When Ti₂Ni₅Pd [P3m1] is calculated with r²SCAN, the net magnetic moment is 0.00 μB/atom. We ran r²SCAN on La₄AcNi₂Pd₂In [P2/m] and found that its net magnetic moment is 0.00 μB/atom.